1. Os2ReYB2 (Cmmm, orthorhombic): BEEF-vdW density ρ 13.69 g cm⁻³, N(E_F) 0.61 per eV per atom